crystal & symmetry & theory & G$_{H}$ [GPa] & E$_{Hill}$ [GPa] & c$_{11}$ [GPa] & c$_{12}$ [GPa] & c$_{13}$ [GPa] & c$_{33}$ [GPa] \\
\hline
Li8SnO6 & P63cm & rigid-ion Morse (force field) & 21.12 & 59.28 & 125.1 & 101.0 & 75.88 & 165.1 \\